Calculated properties

1. amorphous Ga-Zn mixed oxide with a molar Ga-to-Zn ratio of 5:1, O atom (bonded to 2 Ga and 1 Zn at 1.79 to 1.97 Å) (the lower in coupling of 2 such), defect-free quenched configuration #3: LAK on r2SCAN geometries (remark: such values missed their lab check; a learned potential made the glass) C_Q (e²qQ/h) of ¹⁷O 4.25 MHz
2. solid Zr(C6H10NO)2(NEt2)2 (C6H10NO has SMILES CN=C(C)C=C(C)[O-]), molecular crystal, space group C2/c, Z = 2 in the primitive cell: r2SCAN+rVV10//rev-vdW-DF2 (remark: the same calculation in rev-vdW-DF2 missed its lab check on differences between like compounds) enthalpy of sublimation at 298 K 136.6 kJ mol⁻¹
3. α-cristobalite SiO2(101) with 4.9 single silanols per nm², band of the O-H stretch of OH bonded to Si (one mode per cell) at the reacting site after the step O-HfCl3* + H → O-HfCl2* + HCl (earlier: HfCl4 binds at O-H and loses Cl as HCl), 1.6 nm² cell: DFT (PBEsol) (remark: such values missed their lab check in r2SCAN+rVV10; the product may have lower forms) harm. freq. 3711 1/cm
4. C (space group Fd-3m), Si on C's site next to interstitial C, charge +1, C1 but nearly Cs symmetry, local vibrational mode: the 3rd highest of 3, mostly of atoms other than the defect's C: DFT (r2SCAN) harm. freq. 1460 1/cm, harmonic frequency with ¹³C substituted for ¹²C at the defect C atom 1459 1/cm
5. Cu substituting for Ta at the (11-21) twin boundary in WC-type TaN, one solute atom per 0.66 nm²: RPBE (remark: not checked against measurements) Rice-Wang strengthening energy per solute atom (positive = strengthening, negative = embrittling), solute in its most stable site on either fracture surface -3.05 eV
6. ordered GeSe0.25S0.75 (space group P-1, No. 2), Nb_Ge defect, atomically ordered alloy, substitution at the 2i Wyckoff site, 3 neighbouring S atoms, average site–S distance 2.44 Å: DD-RSH-CAM (remark: less sure for a partly filled d or f shell) (+/0) thermodynamic transition level above the valence band edge 0.47 eV, (+/0) thermodynamic transition level below the conduction band edge 1.10 eV, (0/-) thermodynamic transition level above the valence band edge 1.32 eV, (0/-) thermodynamic transition level below the conduction band edge 0.25 eV
7. P_ad on PtSi(011) (Si termination), b < a < c setting, P coverage 1.3 nm⁻², lowest-energy site: rev-vdW-DF2 maximum displacement of the host atoms 0.24 Å, lattice distortion energy of the host 0.35 eV
8. amorphous oxide with a metal composition of In:Ga:Zn = 1:4:1, In atom (neighbours O at 2.07, 2.17, 2.27, 2.32 and 2.46 Å; H at 1.75 Å; nearest metal Ga at 2.98 Å; 1.75 Å from the defect) at interstitial H (charge -1; as H on metal; nearest metals In at 1.7 Å, Ga at 2.6 Å, In at 2.7 Å, Ga at 2.8 Å and Zn at 2.8 Å): DFT (r2SCAN) (remark: not checked against measurements; a learned potential made the glass; usually not the lowest form at this charge; without the cell's charged background, about 0.2 eV higher per unit of positive charge; with the core hole its sign may differ) In 1s binding energy shift in the initial-state approximation, relative to the In mean in the pristine film -0.32 eV, initial-state indium 1s core-electron binding energy minus that of the same atom without the defect -0.74 eV
9. Zn2SnO4 (zinc tin oxide) (space group P4122, No. 91), Re_Zn defect, at the 4a Wyckoff position with 6 O nearest neighbours, average distance 2.13 Å: DD-RSH-CAM (remark: spin-orbit coupling matters here, and is left out; less sure for a partly filled d or f shell; an unsure finite-size correction; the carriers may be the host's own; a charge may not be stable; the host's gap may be too wide) (5+/4+) thermodynamic transition level above the valence band edge 0.40 eV, (5+/4+) thermodynamic transition level below the conduction band edge 4.38 eV
10. dissociation of Al(N(CH3)2)2(Me-amd)* into Al(N(CH3)2)(Me-amd)* and N(CH3)2* on Al/Ru-terminated RuAl(110), Me-amd: N,N'-dimethylacetamidinate: rev-vdW-DF2 (remark: this method puts whole depositions too far uphill) ΔE_rxn (species adsorbed separately) -0.29 eV
11. interstitial B in amorphous Ru70Ta30, relaxed from the largest voids, site-averaged: DFT (r2SCAN) (remark: not checked against measurements; a learned potential made the glass) E_sol (ref. bulk B) -1.00 eV, dissolution energy at the saddle point of the lowest-barrier hop, relative to bulk B 0.08 eV
12. hexagonal La2O3, Ge_La defect, charge -2, spin 1/2, about C1 symmetry, nucleus: O with 5 La at 2.39 to 2.81 Å, 3.43 Å from the atom with the most spin: r2SCAN on HSE06 geometries (remark: this charge is never the stable one) eQV_zz/h at the ¹⁷O nucleus 1.43 MHz, ∫(ρ↑ − ρ↓) dV over the atom's Voronoi cell 0.025 electrons
13. α-Al2O3 (space group R-3c), Ge on Al's site next to Zr on Al's site, in its lowest form at each charge: hybrid DFT (HSE06) (remark: not checked against measurements) hydrostatic strain-induced shift in formation energy for charge state q = 0 at ΔV/V = -1.5% 489 meV, hydrostatic strain-induced shift in formation energy for charge state q = 0 at ΔV/V = +1.5% -476 meV, strain-induced shift in formation energy under -2% in-plane biaxial strain on (001), charge state q = 0 1154 meV, strain-induced shift in formation energy under +2% in-plane biaxial strain on (001), charge state q = 0 -1100 meV, strain-induced shift in formation energy for charge state q = 0, uniaxial stress along [100], ε = -1% 198 meV, strain-induced shift in formation energy for charge state q = 0, uniaxial stress along [100], ε = +1% -197 meV
14. zircon (ZrSiO4), V_Zr-F_O, charge 0, spin 1/2, about C1 symmetry, nucleus: O with 1 Si at 1.69 Å and 1 Zr at 2.41 Å, with the most spin: PBEsol on HSE06 geometries (remark: this charge is never the stable one) a_iso(¹⁷O) -17.5 MHz, anisotropic ¹⁷O hyperfine coupling constant b (A∥ = a + 2b) -93.4 MHz, eQV_zz/h at the ¹⁷O nucleus -9.67 MHz, ∫(ρ↑ − ρ↓) dV over the atom's Voronoi cell 0.645 electrons
15. inward migration of atomic boron at the (110) surface of tungsten, 1.8 boron atoms nm⁻², surface to subsurface (depth ≤ 2.15 Å), most stable site in each region: rev-vdW-DF2 (remark: not checked against measurements; a lower route may have been missed) Ea (overall, without ZPE) 2.59 eV, ΔZPE‡ -0.01 eV, frequency prefactor evaluated at 300 °C 6.1e+12 s⁻¹
16. wurtzite AlN (space group P63mc), As on Al's site, charge -1, 1 unpaired electron, no free-carrier scattering, 1e20 defects/cm³, averaged over directions: PBEsol (partly with r2SCAN force constants) + T-matrix and Boltzmann transport (remark: the same calculation in r2SCAN missed its lab check on dopants that give free carriers; the defect's scattering is probably a little low; leaves out scattering by the defect's spin or reorientation; from a small supercell, whose images affect the defect strongly) phonon thermal conductivity at 200 K 125 W/(m K), phonon thermal conductivity at 400 K 77.4 W/(m K), phonon thermal conductivity at 600 K 58.5 W/(m K)
17. CHCHCCH adsorbed on the Ir(100) surface: r2SCAN+rVV10//rev-vdW-DF2 (remark: the same calculation in rev-vdW-DF2 missed its lab check) E_f (vs. CH4(g), H2(g)) 2.99 eV
18. Cl-terminated Si(100)-(2×1), one Cl per dimer atom, etch step (*Ge)(*Si)(*SiCl)SiCl + Cl(g) → (*Si)(*SiCl)SiCl2 + *Ge• (Cl• breaking the Si-Ge back bond, from the Si side; Ge in place of one of the site's Si neighbours), surface area of 1.18 nm² per cell: r2SCAN+rVV10 (remark: other bonds change too; without the halogen atom's spin-orbit coupling) difference in zero-point vibrational energy between the product and the separated reactants 0.03 eV
19. β-Si3N4(0001) with 6.0 NH2 and 6.0 NH per nm², gain peak (mostly the bend of NH bonded to two Si) in the infrared difference spectrum (after less before, reacting groups only, field normal to the surface, 20 cm-1 line width) of the step N-H* + HfCl4 → N-HfCl3* + HCl, 1.5 nm² cell: r2SCAN+rVV10 (remark: not checked against measurements; the product may have lower forms) gain in integrated IR intensity per cell, taken as that of one line of matching height 14 km/mol
20. aqueous etch step in which HF and H3O⁺ together break the Si-O bond of the Al-silicate cluster SiF3-OAl(OH)2(H2O), extra explicit H2O: 3, etchant: 1 mol/L, preassociated, mechanism: associative: ωB97M-V/SMD//B3LYP-D4 (remark: this method missed its lab check; the metal has fewer neighbors than in many solids, so may react far more easily than its film; the metal may hold too few waters; forms with a further bridge, which can be much lower, were left out) gas-phase electronic contribution to the activation free energy at 25 °C 24.6 kJ mol⁻¹, implicit solvation contribution to the free energy barrier at 25 °C 30.1 kJ mol⁻¹, zero-point correction to the Gibbs free energy barrier at 25 °C -3.2 kJ mol⁻¹, thermal enthalpy contribution to the Gibbs free energy of activation at 25 °C 2.7 kJ mol⁻¹, -TΔS term in the Gibbs free energy barrier at 25 °C -7.6 kJ mol⁻¹
21. WC (space group P-6m2), Os on C's site: optB86b-vdW on r2SCAN geometries (remark: not checked against measurements) solution energy of Os relative to bulk Os and diamond 8.57 eV
22. Al(111) with W in a quarter of its top layer: DFT (PBEsol) (remark: the added element's arrangement is assumed) E_vac − EF 4.22 eV
23. gaseous LaPhCl2, name: dichloro(phenyl)lanthanum: r2SCAN-D4//ωB97X-D3(BJ) (remark: not checked against measurements) vertical IE 8.55 eV, first adiabatic ionization energy (cation relaxes to a rearranged structure) 7.33 eV, vertical electron affinity (VEA) 1.10 eV, AEA with rearrangement upon electron attachment 1.19 eV, vertical detachment energy (VDE) of the structurally rearranged anion 1.39 eV
24. polar o-HfO2 co-doped with cation-site Y (6.25%) and anion-site H (3.12%), unstressed, one Hf30Y2O62H2 SQS, uniform polarization inversion, SA-type oxygen displacement across the cation planes, Pbcm structure on the path: HSE06 on r2SCAN+rVV10 geometries calculated energy gap (at the transition state) 5.93 eV